formula & symmetry & method & remark & Nb₅Au–Ta₅Au mixing energy (Cmmm endmembers as reference) [meV atom⁻¹] \\
\hline
Ta₂Nb₃Au & No. 65 & optB88-vdW & doubtful: it includes the strain energy of another functional's geometry & 19.26 \\